Simulation summary

Calculations on Y$_4$SeS$_3$ in P6$_3$/mmc, #194 with r²SCAN yield an electrons per atom (filled shells, Y 4d) of 2.2, an electrons per atom (filled shells, Se 4p) of 4.7, a band centre from the Fermi level (filled shells, Se 4p) of -4.71 eV, an electrons per atom (filled shells, S 3p) of 4.6 and a band centre from the Fermi level (filled shells, S 3p) of -5.64 eV.

Calculations on Sc$_7$Ga$_3$N$_2$ in Cmmm, #65 with r²SCAN yield an electrons per atom (filled shells, N 2p) of 4.2 and a band centre from the Fermi level (filled shells, N 2p) of -4.54 eV.

Calculations on Nb$_{10}$Ge$_7$ in P-31m, #162 with r²SCAN yield an electrons per atom (filled shells, Nb 4d) of 4.3, a band centre from the Fermi level (filled shells, Nb 4d) of -2.66 eV, an electrons per atom (filled shells, Ge 4s) of 1.2, a band centre from the Fermi level (filled shells, Ge 4s) of -9.71 eV, an electrons per atom (filled shells, Ge 4p) of 2.8 and a band centre from the Fermi level (filled shells, Ge 4p) of -3.76 eV.

Calculations on WMnPt$_6$ in P4/mmm, #123 with r²SCAN yield an electrons per atom (filled shells, W 5d) of 4.8, a band centre from the Fermi level (filled shells, W 5d) of -4.24 eV, an electrons per atom (filled shells, Mn 3d) of 5.4, a band centre from the Fermi level (filled shells, Mn 3d) of -3.21 eV, an electrons per atom (filled shells, Pt 5d) of 9.0 and a band centre from the Fermi level (filled shells, Pt 5d) of -3.97 eV.

With r2SCAN+rVV10, we obtain for Ba$_3$InBi$_3$ in Pnma, #62 an electrons per atom (filled shells, Ba 5p) of 6.0, a band centre from the Fermi level (filled shells, Ba 5p) of -13.92 eV, an electrons per atom (filled shells, In 5s) of 1.2, a band centre from the Fermi level (filled shells, In 5s) of -5.63 eV, an electrons per atom (filled shells, In 5p) of 2.0 and an electrons per atom (filled shells, Bi 6s) of 1.8.

With r²SCAN, we obtain for PdAsO4 in C2/c an electrons per atom (filled shells, Pd 4d) of 8.1, a band centre from the valence band top (filled shells, Pd 4d) of -2.46 eV, an electrons per atom (filled shells, As 4s) of 0.6, a band centre from the valence band top (filled shells, As 4s) of -9.15 eV, an electrons per atom (filled shells, As 4p) of 1.2 and a band centre from the valence band top (filled shells, As 4p) of -5.28 eV.

With r²SCAN, we obtain for Ag$_5$Bi$_2$O$_6$ in P-31m, #162 an electrons per atom (filled shells, O 2p) of 5.0 and a band centre from the Fermi level (filled shells, O 2p) of -3.77 eV.

Calculations on Ag3Bi2SnSe6 in C2/m with r²SCAN yield an electrons per atom (filled shells, Ag 4d) of 9.8, a band centre from the Fermi level (filled shells, Ag 4d) of -3.88 eV, an electrons per atom (filled shells, Bi 6s) of 2.0, a band centre from the Fermi level (filled shells, Bi 6s) of -10.85 eV, an electrons per atom (filled shells, Bi 6p) of 2.3 and an electrons per atom (filled shells, Sn 5s) of 1.7.

With r²SCAN, we obtain for MnAuSb in F-43m an electrons per atom (filled shells, Mn 3d) of 5.4, a band centre from the Fermi level (filled shells, Mn 3d) of -4.18 eV, an electrons per atom (filled shells, Au 5d) of 9.6, a band centre from the Fermi level (filled shells, Au 5d) of -6.22 eV, an electrons per atom (filled shells, Sb 5s) of 1.8 and a band centre from the Fermi level (filled shells, Sb 5s) of -10.41 eV.

Calculations on SrTiGeO$_5$ in P2$_1$/c, #14 with r²SCAN yield an electrons per atom (filled shells, O 2p) of 5.0 and a band centre from the valence band top (filled shells, O 2p) of -2.00 eV.

Calculations on Li$_3$La$_3$InSi$_2$ in P-62m, #189 with r²SCAN yield an electrons per atom (filled shells, In 5p) of 2.7, a band centre from the Fermi level (filled shells, In 5p) of -0.83 eV, an electrons per atom (filled shells, Si 3p) of 3.3 and a band centre from the Fermi level (filled shells, Si 3p) of -1.22 eV.

Calculations on Ba$_5$O$_4$ in I4/m, #87 with r2SCAN+rVV10 yield an electrons per atom (filled shells, Ba 5p) of 5.8, a band centre from the Fermi level (filled shells, Ba 5p) of -13.95 eV, an electrons per atom (filled shells, O 2p) of 5.3 and a band centre from the Fermi level (filled shells, O 2p) of -3.81 eV.

Calculations on KPb$_2$PuBr$_8$ in P2/m, #10 with r2SCAN+U yield an electrons per atom (filled shells, K 3p) of 6.0, a band centre from the valence band top (filled shells, K 3p) of -12.37 eV, an electrons per atom (filled shells, Pb 6s) of 2.0, a band centre from the valence band top (filled shells, Pb 6s) of -6.78 eV, an electrons per atom (filled shells, Pb 6p) of 1.3 and an electrons per atom (filled shells, Pu 6d) of 1.8.

With r²SCAN, we obtain for Zn4Si2O7(OH)2·H2O in Imm2 an electrons per atom (filled shells, Zn 3d) of 9.9, a band centre from the valence band top (filled shells, Zn 3d) of -3.73 eV, an electrons per atom (filled shells, H 1s) of 0.3, a band centre from the valence band top (filled shells, H 1s) of -6.04 eV, an electrons per atom (filled shells, Si 3p) of 0.9 and a band centre from the valence band top (filled shells, Si 3p) of -4.32 eV.

With r2SCAN+rVV10, we obtain for CH$_3$NH$_3$SnBr$_3$ in Pm, #6 an electrons per atom (filled shells, Sn 5p) of 1.3, a band centre from the valence band top (filled shells, Sn 5p) of -4.37 eV, an electrons per atom (filled shells, C 2p) of 3.1, a band centre from the valence band top (filled shells, C 2p) of -7.19 eV, an electrons per atom (filled shells, Br 4p) of 5.5 and a band centre from the valence band top (filled shells, Br 4p) of -3.52 eV.

Calculations on Sr$_2$Au$_4$Zn$_3$Al in P-4m2, #115 with r²SCAN yield an electrons per atom (filled shells, Au 5d) of 9.8, a band centre from the Fermi level (filled shells, Au 5d) of -4.94 eV, an electrons per atom (filled shells, Zn 3d) of 10, a band centre from the Fermi level (filled shells, Zn 3d) of -7.54 eV, an electrons per atom (filled shells, Al 3p) of 2.9 and a band centre from the Fermi level (filled shells, Al 3p) of -2.80 eV.

With r2SCAN+rVV10, we obtain for Nb3SeIBr3Cl3 in P3m1 an electrons per atom (filled shells, Nb 4d) of 4.0, a band centre from the valence band top (filled shells, Nb 4d) of -2.57 eV, an electrons per atom (filled shells, Se 4p) of 4.2, a band centre from the valence band top (filled shells, Se 4p) of -2.62 eV, an electrons per atom (filled shells, I 5p) of 5.2 and a band centre from the valence band top (filled shells, I 5p) of -2.68 eV.

With r2SCAN+rVV10, we obtain for C$_4$H$_{11}$NO$_2$ in P2$_1$/c, #14 an electrons per atom (filled shells, C 2p) of 2.9, a band centre from the valence band top (filled shells, C 2p) of -4.75 eV, an electrons per atom (filled shells, H 1s) of 0.7, a band centre from the valence band top (filled shells, H 1s) of -5.49 eV, an electrons per atom (filled shells, O 2p) of 4.8 and a band centre from the valence band top (filled shells, O 2p) of -3.43 eV.

Calculations on V$_4$Ru$_5$Zn in P4/mmm, #123 with r²SCAN yield an electrons per atom (filled shells, V 3d) of 3.8, a band centre from the Fermi level (filled shells, V 3d) of -2.91 eV, an electrons per atom (filled shells, Ru 4d) of 7.4, a band centre from the Fermi level (filled shells, Ru 4d) of -3.38 eV, an electrons per atom (filled shells, Zn 3d) of 10 and a band centre from the Fermi level (filled shells, Zn 3d) of -7.32 eV.

With r²SCAN, we obtain for Dy$_2$Pd$_2$In in P4/mbm, #127 an electrons per atom (filled shells, In 5p) of 2.3 and a band centre from the Fermi level (filled shells, In 5p) of -2.21 eV.

With r²SCAN, we obtain for Mn$_5$Fe$_5$Si$_6$ in Amm2, #38 an electrons per atom (filled shells, Mn 3d) of 5.8, a band centre from the Fermi level (filled shells, Mn 3d) of -2.70 eV, an electrons per atom (filled shells, Fe 3d) of 7.0, a band centre from the Fermi level (filled shells, Fe 3d) of -2.73 eV, an electrons per atom (filled shells, Si 3p) of 3.1 and a band centre from the Fermi level (filled shells, Si 3p) of -4.73 eV.

Calculations on Pd2RuTe2 in Ibam with r²SCAN yield an electrons per atom (filled shells, Te 5p) of 4.0 and a band centre from the Fermi level (filled shells, Te 5p) of -4.38 eV.

Calculations on Cs3SnPSe7 in P-1 with r2SCAN+rVV10 yield an electrons per atom (filled shells, Se 4p) of 4.6 and a band centre from the valence band top (filled shells, Se 4p) of -1.79 eV.

Calculations on NiCu in Pmma with r²SCAN yield an electrons per atom (filled shells, Ni 3d) of 8.9, a band centre from the Fermi level (filled shells, Ni 3d) of -1.65 eV, an electrons per atom (filled shells, Cu 3d) of 9.8 and a band centre from the Fermi level (filled shells, Cu 3d) of -3.00 eV.

With r²SCAN, we obtain for Mn3Cr9S16 in R3m an electrons per atom (filled shells, Mn 3d) of 5.3, a band centre from the Fermi level (filled shells, Mn 3d) of -3.34 eV, an electrons per atom (filled shells, Cr 3d) of 4.7, a band centre from the Fermi level (filled shells, Cr 3d) of -2.66 eV, an electrons per atom (filled shells, S 3p) of 4.8 and a band centre from the Fermi level (filled shells, S 3p) of -3.67 eV.

With r²SCAN, we obtain for TlFe3Te3 in P21/m an electrons per atom (filled shells, Tl 6s) of 1.9, a band centre from the Fermi level (filled shells, Tl 6s) of -5.30 eV, an electrons per atom (filled shells, Tl 6p) of 1.1, an electrons per atom (filled shells, Fe 3d) of 6.7, a band centre from the Fermi level (filled shells, Fe 3d) of -2.96 eV and an electrons per atom (filled shells, Te 5s) of 1.8.

With r²SCAN, we obtain for Hf$_2$ON$_2$ in P2$_1$/c, #14 an electrons per atom (filled shells, Hf 5d) of 1.9, a band centre from the valence band top (filled shells, Hf 5d) of -3.64 eV, an electrons per atom (filled shells, O 2p) of 4.9, a band centre from the valence band top (filled shells, O 2p) of -4.31 eV, an electrons per atom (filled shells, N 2p) of 4.2 and a band centre from the valence band top (filled shells, N 2p) of -2.42 eV.

Calculations on Tb$_2$SnI$_2$ in R-3m, #166 with r2SCAN+rVV10 yield an electrons per atom (filled shells, I 5p) of 5.3 and a band centre from the valence band top (filled shells, I 5p) of -3.98 eV.

Calculations on Zr$_2$GaGe in P2$_1$/m, #11 with r²SCAN yield an electrons per atom (filled shells, Ge 4s) of 1.2, a band centre from the Fermi level (filled shells, Ge 4s) of -9.17 eV, an electrons per atom (filled shells, Ge 4p) of 2.9 and a band centre from the Fermi level (filled shells, Ge 4p) of -3.20 eV.

Calculations on GdZnGa in P6$_3$/mmc, #194 with r²SCAN yield an electrons per atom (filled shells, Gd 5d) of 2.4, a band centre from the Fermi level (filled shells, Gd 5d) of -2.23 eV, an electrons per atom (filled shells, Gd 4f) of 7.0, a band centre from the Fermi level (filled shells, Gd 4f) of -5.33 eV, an electrons per atom (filled shells, Zn 3d) of 9.9 and a band centre from the Fermi level (filled shells, Zn 3d) of -7.42 eV.

Calculations on C$_{11}$H$_{12}$N$_6$O$_3$ in Cc, #9 with r2SCAN+rVV10 yield an electrons per atom (filled shells, C 2p) of 2.7, a band centre from the valence band top (filled shells, C 2p) of -5.09 eV, an electrons per atom (filled shells, H 1s) of 0.6, a band centre from the valence band top (filled shells, H 1s) of -6.52 eV, an electrons per atom (filled shells, O 2p) of 4.5 and a band centre from the valence band top (filled shells, O 2p) of -3.18 eV.

With r2SCAN+rVV10, we obtain for PbAl$_2$Te$_4$ in P4/nbm, #125 an electrons per atom (filled shells, Pb 6s) of 2.0, a band centre from the valence band top (filled shells, Pb 6s) of -7.65 eV, an electrons per atom (filled shells, Pb 6p) of 1.6, an electrons per atom (filled shells, Al 3p) of 1.8, an electrons per atom (filled shells, Te 5s) of 1.7 and a band centre from the valence band top (filled shells, Te 5s) of -10.52 eV.